First-principles data

DD-r2SCAN gives the point defect P_Si in O4SiZr (I41/amd, #141) (net spin moment: 0 μB for charge +1, 1 μB for charge 0) (remark: one charge is never the lowest (negative U); such values missed their lab check) a Franck-Condon photoionization energy for electron release from charge 0 of 2.03 eV and a classical (Franck-Condon) emission energy for radiative hole capture at charge 0 of 5.65 eV.